Simulation summary

## amorphous InGaZnO4, O atom (bonded to 2 Ga; to 2 Ga and 1 Zn without the defect; 2.98 Å from the defect) at interstitial H (charge -1; as a hydroxyl; nearest metals Zn at 2.6 Å, Ga at 2.7 Å, In at 2.7 Å, Zn at 2.8 Å and Ga at 2.8 Å)
r²SCAN results
remark: such values missed their lab check; a learned potential made the glass; metals trap two of the electrons, and in HSE06 such forms are almost never as stable as charge +1
nuclear quadrupole coupling constant C_Q of ¹⁷O: -6.96 MHz
EFG tensor asymmetry: 0.15